Simulation summary

Y2In3 [Fdd2] by r²SCAN (remark: metallic, and in good metals electrons carry most of the heat) → Pugh's ratio B/G 1.88, speed of longitudinal sound waves 4.08 km/s, transverse wave speed cT 2.28 km/s, mean acoustic wave velocity 2.54 km/s, ΘD 254 K, minimum lattice thermal conductivity κ_min 0.55 W/m·K
C12H10O2PbS2 [P21/c] by r2SCAN+rVV10 → Pugh's ratio B/G 2.41, speed of longitudinal sound waves 3.98 km/s, transverse wave speed cT 2.06 km/s, mean acoustic wave velocity 2.30 km/s, ΘD 312 K, minimum lattice thermal conductivity κ_min 0.93 W/m·K
HfRh6Al5 [Cmmm] by r²SCAN (remark: metallic, and in good metals electrons carry most of the heat) → Pugh's ratio B/G 2.66, speed of longitudinal sound waves 5.82 km/s, transverse wave speed cT 2.91 km/s, mean acoustic wave velocity 3.26 km/s, ΘD 404 K, minimum lattice thermal conductivity κ_min 1.1 W/m·K
Ti3NbMn [C2/m] by r²SCAN (remark: metallic, and in good metals electrons carry most of the heat) → Pugh's ratio B/G 2.91, speed of longitudinal sound waves 5.86 km/s, transverse wave speed cT 2.85 km/s, mean acoustic wave velocity 3.20 km/s, ΘD 380 K, minimum lattice thermal conductivity κ_min 1.0 W/m·K
La4Rh [I41/amd] by r²SCAN (remark: metallic, and in good metals electrons carry most of the heat) → Pugh's ratio B/G 2.12, speed of longitudinal sound waves 2.97 km/s, transverse wave speed cT 1.60 km/s, mean acoustic wave velocity 1.79 km/s, ΘD 163 K, minimum lattice thermal conductivity κ_min 0.32 W/m·K
K3ErCl6 [P21/c] by r2SCAN+rVV10 → Pugh's ratio B/G 2.25, speed of longitudinal sound waves 3.34 km/s, transverse wave speed cT 1.76 km/s, mean acoustic wave velocity 1.97 km/s, ΘD 192 K, minimum lattice thermal conductivity κ_min 0.41 W/m·K
Ca2GaNbO6 [C2/m] by r²SCAN → Pugh's ratio B/G 2.01, speed of longitudinal sound waves 7.91 km/s, transverse wave speed cT 4.32 km/s, mean acoustic wave velocity 4.82 km/s, ΘD 635 K, minimum lattice thermal conductivity κ_min 1.8 W/m·K
AgMg2InSe4 [Cm] by r2SCAN+rVV10 → Pugh's ratio B/G 3.36, speed of longitudinal sound waves 3.80 km/s, transverse wave speed cT 1.75 km/s, mean acoustic wave velocity 1.98 km/s, ΘD 197 K, minimum lattice thermal conductivity κ_min 0.46 W/m·K
Cu3MgScSe4 [P-43m] by r²SCAN → Pugh's ratio B/G 2.68, speed of longitudinal sound waves 4.41 km/s, transverse wave speed cT 2.20 km/s, mean acoustic wave velocity 2.47 km/s, ΘD 263 K, minimum lattice thermal conductivity κ_min 0.63 W/m·K
Na2RuO3 [C2/c] by r²SCAN → Pugh's ratio B/G 1.68, speed of longitudinal sound waves 6.28 km/s, transverse wave speed cT 3.62 km/s, mean acoustic wave velocity 4.01 km/s, ΘD 536 K, minimum lattice thermal conductivity κ_min 1.5 W/m·K
DyBi2O4Cl [P4/mmm] by r²SCAN → Pugh's ratio B/G 1.89, speed of longitudinal sound waves 3.97 km/s, transverse wave speed cT 2.21 km/s, mean acoustic wave velocity 2.46 km/s, ΘD 287 K, minimum lattice thermal conductivity κ_min 0.71 W/m·K
Li2PdF6 [P42/mnm] by r²SCAN → Pugh's ratio B/G 2.06, speed of longitudinal sound waves 4.79 km/s, transverse wave speed cT 2.60 km/s, mean acoustic wave velocity 2.90 km/s, ΘD 393 K, minimum lattice thermal conductivity κ_min 1.1 W/m·K